Computed values

Calculations on MoO2Br2 adsorbed on a full inhibitor layer of acetic acid (bound by AcOH + OH* → C2H3O2* + H2O; 5.4 per nm²) on amorphous Al2O3 with 7.2 OH per 100 Å² of surface (supercell area of 1.11 nm²) with transition-state theory on ωB97M-V//r²SCAN+rVV10 (remark: not checked against measurements; one patch of a glass that a learned potential made; the reference layer relaxed to a lower form; the slab has a lower form; with estimated vibrations) yield a k_B T² d ln k_des/dT for molecular desorption at 400 °C of 1.05 eV, a log10 of the rate constant for non-dissociative desorption in s⁻¹ at 250 °C of 7.5, a log10 of the rate constant for non-dissociative desorption in s⁻¹ at 400 °C of 9.8 and a log10 of the rate constant for non-dissociative desorption in s⁻¹ at 550 °C of 11.2.
Calculations on the formation of SiI2* and dmap* from SiI2OCH(CH2N(CH3)2)(CH3)* on the Si-terminated (111) facet of NiSi2 (dmap: 1-dimethylamino-2-propoxide) with optB88-vdW//rev-vdW-DF2 (remark: the same calculation in rev-vdW-DF2 missed its lab check; the saddle has no imaginary mode on a rigid slab; a reactant or product has no intact minimum) yield a forward activation barrier from the adsorbed reactant of 0.74 eV.
Calculations on an In atom (neighbours O at 2.03, 2.08, 2.11 and 2.21 Å; nearest metal Ga at 2.95 Å; 2.33 Å from the defect) at an O vacancy (charge +1; the missing O was bonded to 1 In and 2 Ga; nearest metals Ga at 2.2 Å, In at 2.3 Å, Ga at 2.9 Å, In at 2.9 Å and Zn at 3.6 Å) in amorphous InGaZnO4 with LAK on r²SCAN geometries (remark: a learned potential made the glass; this form is never the stable one in HSE06) yield a N_s↑ − N_s↓ in the atom's PAW sphere of 0.059 electrons, a spin-up minus spin-down p occupancy of the atom's PAW sphere of 0.057 electrons and a d-orbital spin population in the atom's PAW sphere of 0.016 electrons.
Calculations on the surface reaction BN(ads) → B(ads) + N(ads) on Ru(10-15) with rev-vdW-DF2 (remark: not checked against measurements) yield an energy of reaction with all species adsorbed separately of 0.13 eV.